At the hybrid DFT (HSE06) level, CoNi5 (P2/m) shows a total magnetic moment per atom of 0.96 μ_B/atom.
At the hybrid DFT (HSE06) level, RuLaRa2O6 (Fm-3m) (remark: not the ground state) shows a computed VBM–CBM gap of 2.15 eV.